Simulation summary

Q: What does DFT (r2SCAN) give for the B interstitial at the Σ9 [11̄0](114) symmetrical tilt boundary in bcc Mo (0.21 nm² of GB area per B atom, stretched perpendicular to the GB plane at 0 K, in-plane lattice parameters fixed, bicrystal of 36 sites, 4.5 Å minimum width, GBs 14 Å apart, strain measured from the undoped bicrystal length, tension taken as positive)?
A: The normal traction at 18% strain is 38.1 GPa, the normal traction at 21% strain is 40.0 GPa and the normal traction at 21.75% strain is 40.4 GPa.